Computed values

PBEsol on r2SCAN geometries predicts that Mo at an Cu site in a-Cu₅₀Ta₅₀ (mean over sites) (remark: not checked against measurements; a learned potential made the glass; only 1 site gave a value; sites were chosen for an easy hop of the host's atom) has an activation barrier for a jump into an adjacent vacant Cu site of 1.02 eV.